First-principles data

HSE06-D3(BJ)//r²SCAN+rVV10 gives the reaction Hf(NMe2)4 → HfC8H24N4(H)* (in which the surface's O-H bond parts, with what it took from the surface in brackets; Hf(NMe2)4 = tetrakis(dimethylamido)hafnium) at a full inhibitor layer of isopropanol (bound by iPrOH + OH* → C3H7O* + H2O; 5.0 per nm²), less one molecule per cell, on non-crystalline HfO2 with 6.7 surface OH groups per square nanometer (lateral cell area: 1.19 nm²) (remark: not checked against measurements; one patch of a glass that a learned potential made) a transition-state energy relative to the separated reactants of 0.35 eV, an activation barrier relative to the adsorbed state of 1.10 eV and a reaction energy to the adsorbed products, relative to the separated reactants of 0.23 eV. transition-state theory on HSE06-D3(BJ)//r²SCAN+rVV10 predicts that hydridodimethylaluminium adsorbed on a full inhibitor layer of (dimethylamino)trimethylsilane (bound by SiMe3(NMe2) + H* → SiC3H9* + C2H7N; 0.7 per nm²) on SiOCH, modeled as methylated amorphous SiO2 with 2.8 Si-CH3 and 1.4 OH per nm² (10 Pa gas pressure, 1.45 nm² cell) (remark: not checked against measurements; one patch of a glass that a learned potential made; the slab may have a lower form; with estimated vibrations) has a log₁₀ of the equilibrium fractional surface coverage of the undissociated molecule at 250 °C, reactions excluded of -6.4. r²SCAN+rVV10 predicts that the reaction [C2H5O]* + Mo(cht)(CO)3 → [C2H5O]Mo(cht)(CO)2* + CO (Mo(cht)(CO)3 = tricarbonyl(cycloheptatriene)molybdenum) at a full inhibitor layer of ethanol (bound by EtOH → C2H5O* + ½ H2; 6.7 per nm²), less one molecule per cell, on clean (100) surface of TiN (lateral cell area: 1.78 nm²) (remark: not checked against measurements; a spectator ligand has slipped on or left its metal) has a reaction energy to the adsorbed products, relative to the separated reactants of 1.06 eV and an E(separated products) − E(separated reactants) of 1.67 eV. transition-state theory on rev-vdW-DF2//r²SCAN+rVV10 gives the reaction HfCl4 → HfCl3* + Cl* at a full inhibitor layer of C6H6 (bound by C6H6 → C6H5* + ½ H2; 2.7 per nm²) on clean W(110) (10 Pa gas pressure, 1.48 nm² cell) (remark: not checked against measurements; from a constrained structure, not a true saddle; the top may be a constrained point on the way into the layer; with estimated vibrations) a lg(rf / s⁻¹) per site, reverse reaction excluded, T = 250 °C of 1.0.